| Crystal | System | Theory | Remark | Result |
|---|---|---|---|---|
| the aqueous oxidation of the Ge-H bond of GeH(GeH3)F-H (a cluster model of germanium) by H2O2 | 3 further explicit waters, etchant at 1 mol/L, multistep oxidation | r2SCAN-D4/SMD//B3LYP-D4 | this method missed its lab check; the change with temperature is unreliable; ωB97M-V's barriers for Ge and SiGe are far above those from measured etch rates | log10 of the Eyring rate per bond in s⁻¹ (80 °C, 1 mol/L of etchant) -3.6 |
| ferroelectric TaLiO3 | point defect P(O) | G0W0 from r2SCAN + r2SCAN relaxation energies | the host's gap is unsure; not converged with the cell's size; not checked against measurements | transition level above valence band (+5/+3) 3.24 eV |
| O-vacancy defect near the interface of an amorphous SiO2 film on amorphous InGaZnO4 (model #2) | 3.4 Å into the amorphous InGaZnO4 from interface 2, at a site bonded to 1 Ga + 1 In + 1 Zn, Fermi level at the VBM of amorphous InGaZnO4, against O2 molecules | r²SCAN | one site in one model; not checked against measurements | formation energy (charge +1) 2.96 eV; formation energy (charge 0) 4.21 eV |
| the intermediate in the aqueous cleavage of the Al-O bond of Al(OH)2(H2O)-OAl(OH)2(H2O) (a cluster model of Al2O3) by Cl⁻ | 3 further explicit waters, etchant at 1 mol/L, a path on which the metal first binds the new group; at this point: with the bond whole and a new group other than water on the metal | ωB97M-V/SMD//B3LYP-D4 | - | Al-O Wiberg bond order (bond to the leaving group) 0.46; intrinsic atomic orbital charge on the central Al 1.40 e; intrinsic atomic orbital charge on the leaving O -0.93 e; Al-Cl Wiberg bond order (new bond) 0.78 |